Simulation summary

At the r²SCAN+rVV10//rev-vdW-DF2 level, AlI3(ads) on (Al,Rh)-terminated RhAl(110) with CH2CHCH2(ads) already present at 3.0 nm⁻² (surface cell area 1.01 nm²) (remark: the same calculation in rev-vdW-DF2 missed its lab check on clean surfaces) shows an adsorption energy ΔE_ads (exothermic negative) of -2.65 eV. According to RPBE-D3//r²SCAN+rVV10, O2/fluorinated MgO(111), 13.1 nm⁻² bridging F (molecular adsorbate, areal density 1.09 nm⁻²) (remark: not checked against measurements) has an adsorbate binding energy Eb (more negative = stronger binding) of -0.09 eV. According to RPBE//rev-vdW-DF2, RuF5 on Ru(0001) with 7.9 preadsorbed NH per nm² (surface cell area 1.02 nm²) (remark: the same calculation in rev-vdW-DF2 missed its lab check on clean surfaces; the layer rearranges into a higher form than its reference, and a lower one may exist) has an adsorption energy ΔE_ads (exothermic negative) of -2.07 eV and a weakening of adsorption relative to the clean surface (positive if weaker) of 0.75 eV. According to rev-vdW-DF2//r²SCAN+rVV10, acetic acid adsorbed on GaN(0001), with H on three in four of the top Ga atoms (coverage 0.95 per nm², intact) (remark: not checked against measurements; the slab has an unscreened polarization field; at best metastable, as a reacted form is lower in r2SCAN+rVV10) has an adsorbate binding energy Eb (more negative = stronger binding) of -1.40 eV. At the RPBE//rev-vdW-DF2 level, CH3NH2 adsorbate on Ni2Al3(10-11), Al-terminated (remark: the same calculation in rev-vdW-DF2 missed its lab check) shows an adsorption energy ΔE_ads (exothermic negative) of -0.81 eV and an E_form (ref. CH4(g), NH3(g), H2(g)) of 0.35 eV. At the r²SCAN+rVV10 level, CO on the bare InAs(110) surface (molecular adsorbate, areal density 0.64 nm⁻²) (remark: this method missed its lab check) shows an adsorbate binding energy Eb (more negative = stronger binding) of -0.37 eV. According to RPBE//rev-vdW-DF2, Rh(100) with adsorbed CO2 (remark: the same calculation in rev-vdW-DF2 missed its lab check) has an adsorption energy ΔE_ads (exothermic negative) of 0.47 eV and an E_form (ref. H2O(g), CH4(g), H2(g)) of 2.49 eV. At the RPBE//rev-vdW-DF2 level, atomic I adsorbed on Co/Si-terminated CoSi(100) precovered with 2.6 acac per nm² (1.56 nm² cell, acac: acetylacetonate) (remark: the same calculation in rev-vdW-DF2 missed its lab check on clean surfaces; the layer rearranges into a higher form than its reference, and a lower one may exist) shows an adsorption energy ΔE_ads (exothermic negative) of -1.71 eV. At the rev-vdW-DF2//r²SCAN+rVV10 level, acetic acid adsorbed on bare tetragonal SrTiO3(001), TiO2-ended (coverage 0.83 per nm², intact) (remark: the real surface's reconstruction is left out; at best metastable, as a reacted form is lower in r2SCAN+rVV10) shows an adsorbate binding energy Eb (more negative = stronger binding) of -1.00 eV. At the rev-vdW-DF2//r²SCAN+rVV10 level, octafluorocyclobutane adsorbed on hydroxylated bixbyite Y2O3(111), with 3.1 bridging OH per nm² (molecular adsorbate, areal density 0.52 nm⁻²) (remark: not checked against measurements) shows an adsorbate binding energy Eb (more negative = stronger binding) of -0.39 eV. According to optB88-vdW//rev-vdW-DF2, SiCl3OC(CH3)(CHC(CH3)(O)) adsorbed on Sc/Si-terminated ScSi(010) (axes c < a < b) (remark: the same calculation in rev-vdW-DF2 missed its lab check; a lower, chelated state may have been missed) has an adsorption energy ΔE_ads (exothermic negative) of -3.62 eV and a formation energy with respect to gaseous CH4, H2O, SiH4, HCl and H2 of -1.34 eV. According to optB88-vdW//rev-vdW-DF2, MoCl3/Mo3Si(110) (Si-terminated, Si precoverage 17.7 nm⁻²) (surface cell area 1.35 nm²) (remark: the same calculation in rev-vdW-DF2 missed its lab check on clean surfaces; the surface itself rearranges; an adsorbed state may be short-lived; the search may have missed a lower arrangement of the layer) has an adsorption energy ΔE_ads (exothermic negative) of -3.67 eV and a weakening of adsorption relative to the clean surface (positive if weaker) of 0.42 eV.